Calculated properties

A Li substitutional (Li_Al) in hcp Al (6.25% Li) was studied in DFT-PBEsol, where its density of states within about 0.4 eV of the Fermi energy equals 0.433 states/eV per atom.

Within DFT-PBEsol, Pb substituting for Nb in NbAu2 (space group P6/mmm) (1 in 9) is found to have a density of states within about 0.4 eV of the Fermi energy of 0.455 states/eV per atom.

tetragonal Y3RhZn2 (space group P4/mmm) was studied in DFT (r2SCAN), where its density of states within about 0.4 eV of the Fermi energy equals 0.634 states/eV per atom.

Co replacing Ru (Co_Ru) in tetragonal MgRuFeP2 (space group I-4m2) (1 in 5) was studied in DFT-PBEsol, where its density of states within about 0.4 eV of the Fermi energy equals 0.520 states/eV per atom.